First-principles data

In3P2As (P3m1, trigonal), (11-20) facet, 4.2 Å slab by GGA-PBE -> ionization potential 5.37 eV